Simulation summary

ZnTe(110)/LaYO3(100) heterojunction, lattice match 2
functional: r2SCAN+rVV10 with HSE06 band edges
valence band offset (ZnTe relative to LaYO3): 2.33 eV
conduction band offset (ZnTe relative to LaYO3): -1.99 eV

Fm-3m PbSe(100) on C2/m As2Te3(201), fit 2
functional: r2SCAN+rVV10 with HSE06 band edges
valence band offset (PbSe relative to As2Te3): 0.429 eV
conduction band offset (PbSe relative to As2Te3): 0.0749 eV

RbTmO2(10-11)/Si3Ge(210) [diamond structure (310)] heterojunction
functional: r2SCAN+rVV10 with HSE06 band edges
remark: 4f levels left out
valence band offset (RbTmO2 relative to Si3Ge): -3.62 eV
conduction band offset (RbTmO2 relative to Si3Ge): 0.675 eV

ZnP2(001)/Sb2S3(100) heterojunction
functional: r2SCAN+rVV10 with HSE06 band edges
valence band offset (ZnP2 relative to Sb2S3): 0.378 eV
conduction band offset (ZnP2 relative to Sb2S3): 0.719 eV